Computed values

Hf₂MnPt [P4/mmm]
functional: r2SCAN
field gradient Vzz (Hf): -2.98 ×10²¹ V/m²
field gradient's asymmetry (Hf): 0.97
quadrupole coupling size (Hf): 243 MHz
highest NQR line (Hf): 46.7 MHz
field gradient Vzz (Mn): -0.14 ×10²¹ V/m²

Ca₂RhIrSi₂ [Ibam]
functional: r2SCAN
field gradient Vzz (Rh): -1.15 ×10²¹ V/m²
field gradient's asymmetry (Rh): 0.57